Calculations on AuNO₂F₆ (P2/m) with r2SCAN+D3(BJ) (remark: doubtful) yield an average volume per atom of 13 Å³/atom.
With PET-OMat-S (machine-learned potential), we obtain for GaIrS (Pmn2₁) an average volume per atom of 17 Å³/atom.
With PBEsol, we obtain for YKS₂ (R-3m) ((11-20)-plane biaxial strain: +2%, cell clamped out of plane) a lowest zone-center optical phonon frequency (negative if imaginary) of 92.14 cm⁻¹, an average electronic part of the relative permittivity of 4.901 and a mean long-wavelength refractive index of 2.214.
Calculations on Ag₂CuGd₃O₆ (C2/m) with MACE-MPA-0 (machine-learned potential) yield a bulk modulus B0 of 106 GPa.
Calculations on SnGe3Te8 (P-4) with HSE06 yield a calculated lowest direct band-gap energy E_dir of 0.506 eV.
With LDA, we obtain for Y₃MgC (Pm-3m) a ΔHf of -0.2 eV atom⁻¹.
With SevenNet-0 (machine-learned potential), we obtain for Ag4Ni (C2/m) an ω_max(Γ) of the simulation cell of 226.5 cm⁻¹.
With HISS+SOC, we obtain for SnLaO (P4/nmm) an average volume per atom of 23 Å³/atom.